First-principles data

With r2SCAN meta-GGA, we obtain for Ca4Zn2N2AsP (No. 6) a hole mass (harmonic mean over directions) of 0.275 m_e.

Calculations on ordered In0.5Al0.5As0.75Sb0.25 (No. 42) (at the lattice parameters of In2Ga2As3Sb) with DFT (PBEsol) yield a hole mass (harmonic mean over directions) of 0.089 m_e.

Calculations on gadolinium disilicate (Gd2Si2O7) (No. 12) with PBEsol+SOC (remark: doubtful) yield a hole mass (harmonic mean over directions) of 1.265 m_e.

With r2SCAN meta-GGA, we obtain for aluminum orthoarsenate (AlAsO4) (No. 63) (remark: doubtful) a hole mass (harmonic mean over directions) of 2.722 m_e.

With HSE06 hybrid DFT, we obtain for sodium scandium silver chloride (NaScAg2Cl6) (No. 146) (P = 3 GPa) (remark: doubtful: two programs disagree under PBEsol) a hole mass (harmonic mean over directions) of 3.752 m_e.

With r2SCAN meta-GGA, we obtain for silver gallium ditelluride (AgGaTe2) (No. 122) ((001) plane strained biaxially by +0.5%) a hole mass (harmonic mean over directions) of 0.165 m_e, an energy relative to the unstrained cell of 0.205 meV/atom and a mean in-plane stress, positive in tension of 0.234 GPa.

With rVV10, we obtain for xenon (Xe) (No. 229) (strained +1.2% in shear between [001] and [110]) (remark: doubtful) a hole mass (harmonic mean over directions) of 1.183 m_e.

Calculations on C20H14N2 (P-1) (at 3 GPa) with r2SCAN+D3(BJ)-ATM yield a hole mass (harmonic mean over directions) of 2.490 m_e.

With rev-vdW-DF2, we obtain for orthorhombic mercury monoxide a hole mass (harmonic mean over directions) of 1.270 m_e.

Calculations on Ca4Sn2S3O5 (No. 6) ((001) plane strained biaxially by -1%) with DFT (PBEsol) (remark: doubtful) yield a hole mass (harmonic mean over directions) of 0.774 m_e.

With DFT (PBEsol), we obtain for LaTaO4 (Cmc21) (-3% uniaxial strain along [100]) (remark: doubtful) a hole mass (harmonic mean over directions) of 2.284 m_e.

With r2SCAN meta-GGA, we obtain for ordered GaO3Br0.5Cl0.5 (No. 160) a hole mass (harmonic mean over directions) of 2.740 m_e, a shear modulus (Hill average) of 11.20 GPa, a Young's modulus (Hill average) of 27.94 GPa, an elastic constant C11 of 46.69 GPa and an elastic constant C12 of 20.14 GPa.

With SCAN, we obtain for W2MoSe4Te2 (No. 156) ((0001) plane strained biaxially by -0.75%) a hole mass (harmonic mean over directions) of 0.621 m_e.

Calculations on C3H5NS2 (No. 2) (P = 4.5 GPa) with r2SCAN meta-GGA yield a hole mass (harmonic mean over directions) of 0.963 m_e.

With r2SCAN meta-GGA, we obtain for ordered AlSb0.875As0.125 (No. 42) a hole mass (harmonic mean over directions) of 0.207 m_e, a shear modulus (Hill average) of 33.63 GPa, a Young's modulus (Hill average) of 84.53 GPa, a Poisson's ratio (Hill average) of 0.257 and a Vickers hardness (empirical estimate) of 5.079 GPa.

Calculations on a sheet of AgP2BiSe6 with DFT-LDA yield a hole mass (harmonic mean over directions) of 0.867 m_e.

Calculations on intermetallic LiNbRhAl (No. 216) with rSCAN (remark: doubtful: the gap is so narrow that the bands may be inverted) yield a hole mass (harmonic mean over directions) of 0.257 m_e.

With PBEsol+D3, we obtain for C6H6BrN (P21/m) (remark: doubtful) a hole mass (harmonic mean over directions) of 5.138 m_e.

Calculations on barium bismuth gallium oxide (BaBi2Ga2O7) (No. 155) (at the lattice parameters of BaBi2Al2O7) with DFT (PBEsol) yield a hole mass (harmonic mean over directions) of 1.327 m_e.

Calculations on InGeS3 (No. 12) (P = 1.5 GPa) with mBJ (remark: doubtful) yield a hole mass (harmonic mean over directions) of 1.029 m_e.

With GFN1-xTB (tight binding), we obtain for 8H-carborundum a hole mass (harmonic mean over directions) of 0.888 m_e. Measurements on SiC (phase not stated) find a hole mass of 1 m_e.

Calculations on sodium copper vanadium sulfide (NaCu2VS4) (No. 111) with SCAN yield a hole mass (harmonic mean over directions) of 0.814 m_e.

With DFT (PBEsol), we obtain for Hf2NbVO8F2 (No. 8) (P = 4 GPa) (remark: doubtful) a hole mass (harmonic mean over directions) of 6.985 m_e.

Calculations on C4H5N3O2 (No. 1) (P = 6 GPa) with rVV10 yield a hole mass (harmonic mean over directions) of 1.255 m_e.